Computed values

With PET-OMat-S (machine-learned potential), we obtain for ordered Sr0.5Ca0.5Sb2 [P-1] (biaxially strained by -0.5% in the (001) plane) a lowest optical phonon frequency at Γ (imaginary shown as negative) of 34.38 1/cm. Calculations on AuAg2In [I4/mmm] with PBEsol yield a lowest optical phonon frequency at Γ (imaginary shown as negative) of 77.05 1/cm. Calculations on Pd2AuAl [P4/mmm] with PET-OMat-S (machine-learned potential) yield a lowest optical phonon frequency at Γ (imaginary shown as negative) of 82.02 1/cm. With PBEsol, we obtain for TaNO [C2/m] (under uniaxial strain of -4.5% in the [001] direction) a lowest optical phonon frequency at Γ (imaginary shown as negative) of 43.73 1/cm, a one-third of the trace of the high-frequency dielectric tensor of 7.613 and a directionally averaged long-wavelength refractive index of 2.759. Calculations on ordered Sn0.125Si0.875 [I-42m] (under 4 GPa) with PBEsol yield a lowest optical phonon frequency at Γ (imaginary shown as negative) of 89.79 1/cm, an average lattice thermal conductivity at room temperature of 31.48 W/m·K, a lattice thermal conductivity κ⊥ (normal to c) at room temperature of 33.66 W/m·K, a c-axis phonon thermal conductivity κph at room temperature of 27.12 W/m·K and an orientation-averaged phonon thermal conductivity at room temperature for isotopically pure material of 33.68 W/m·K. With r²SCAN+D3(BJ), we obtain for CsRbAlInO4 [P2/m] a lowest optical phonon frequency at Γ (imaginary shown as negative) of -63.97 1/cm, a one-third of the trace of the high-frequency dielectric tensor of 3.786 and a directionally averaged long-wavelength refractive index of 1.946. Calculations on Au2PdCuIn2 [C2] with MACE-MPA-0 (machine-learned potential) yield a lowest optical phonon frequency at Γ (imaginary shown as negative) of 32.21 1/cm. With SevenNet-0 (machine-learned potential), we obtain for VPd2Au [P4/mmm] (under uniaxial strain of -0.75% in the [100] direction) a lowest optical phonon frequency at Γ (imaginary shown as negative) of 71.36 1/cm. Calculations on Pt3Al [Pm-3m] (biaxially strained by -1.2% in the (001) plane) with r²SCAN yield a lowest optical phonon frequency at Γ (imaginary shown as negative) of 101.6 1/cm. Calculations on LaSc2InN [P4/mmm] with PBEsol yield a lowest optical phonon frequency at Γ (imaginary shown as negative) of 58.69 1/cm, a phonon resistivity ρph perpendicular to c at room temperature of 36.11 μΩ cm, an e-ph resistivity at room temperature (I ∥ c) of 38.85 μΩ cm, a dimensionless electron–phonon coupling λel-ph of 0.260 and a mean free path le of conduction electrons at room temperature of 6.203 nm. Calculations on Ti4Nb3 [R-3m] with PBEsol yield a lowest optical phonon frequency at Γ (imaginary shown as negative) of 25.17 1/cm. With r²SCAN, we obtain for cesium hexafluoroaurate(V) [R-3m] a lowest optical phonon frequency at Γ (imaginary shown as negative) of -42.51 1/cm, a one-third of the trace of the high-frequency dielectric tensor of 2.366, a directionally averaged long-wavelength refractive index of 1.538 and a birefringence n∥ − n⊥ relative to the optic axis of 0.018. With r²SCAN, we obtain for wolfram [P6/mmm] a lowest optical phonon frequency at Γ (imaginary shown as negative) of -230.1 1/cm. Calculations on Cs4BeAs2 [R-3m] with MACE-MPA-0 (machine-learned potential) yield a lowest optical phonon frequency at Γ (imaginary shown as negative) of 25.78 1/cm. Calculations on YCrF6 [R-3] (same cell size and shape as BiCrF6) with PBEsol yield a lowest optical phonon frequency at Γ (imaginary shown as negative) of 84.32 1/cm. Calculations on 2H-gallium monosulfide ([1-100]–[11-20] shear strain: +3.38%) with LDA yield a lowest optical phonon frequency at Γ (imaginary shown as negative) of 23.40 1/cm. With PBEsol, we obtain for YNi3Cu2 [P6/mmm] (+0.75% biaxial strain in the (0001) plane) a lowest optical phonon frequency at Γ (imaginary shown as negative) of 64.50 1/cm. With r²SCAN, we obtain for SnCGeSi5 [Pmm2] (+2.25% shear strain between [001] and [010]) a lowest optical phonon frequency at Γ (imaginary shown as negative) of 76.83 1/cm. With PBEsol, we obtain for Au2Al3 [P-3m1] a lowest optical phonon frequency at Γ (imaginary shown as negative) of 40.06 1/cm. With HSE06+D3, we obtain for silicon(IV) chloride [I-42m] a lowest optical phonon frequency at Γ (imaginary shown as negative) of 42.69 1/cm. With PBEsol, we obtain for In2Al5Sb4As3 [R3m] (under 2 GPa) a lowest optical phonon frequency at Γ (imaginary shown as negative) of 25.47 1/cm. Calculations on magnesium indium selenide [P-42m] with PBEsol yield a lowest optical phonon frequency at Γ (imaginary shown as negative) of 52.80 1/cm, an average lattice thermal conductivity at room temperature of 4.651 W/m·K, a lattice thermal conductivity κ⊥ (normal to c) at room temperature of 5.287 W/m·K, a c-axis phonon thermal conductivity κph at room temperature of 3.380 W/m·K and an orientation-averaged phonon thermal conductivity at room temperature for isotopically pure material of 4.728 W/m·K. With MACE-MPA-0 (machine-learned potential), we obtain for Ni2Al [Cmc21] a lowest optical phonon frequency at Γ (imaginary shown as negative) of 87.51 1/cm. Calculations on NiSi2 [Fm-3m] (+1.5% biaxial strain in the (110) plane) with optPBE-vdW yield a lowest optical phonon frequency at Γ (imaginary shown as negative) of 264.3 1/cm.